formula & case & functional & remark & core-level O 1s binding-energy shift (relative to its element's mean in the defect-free film) [eV] \\
\hline
amorphous InGaZnO4 with a low mass density of 4.75 g cm⁻³ & O atom (of a hydroxyl; neighbours Ga at 1.93 Å (which has 4 O), In at 2.13 Å (5 O); H at 1.000 Å; 1.0 Å from the defect) at interstitial H (charge -1; as a hydroxyl; nearest metals Ga at 2.4 Å, In at 2.5 Å, Zn at 2.7 Å, In at 2.9 Å and In at 3.0 Å) & HSE06 ΔSCF on r²SCAN geometries & a learned potential made the glass; metals trap two of the electrons, and in HSE06 such forms are almost never as stable as charge +1; without the cell's charged background, about 0.2 eV higher per unit of positive charge & 0.64 \\